[PBE] MoTa2TiSi8 in Pmm2: formation energy = -0.30 eV atom⁻¹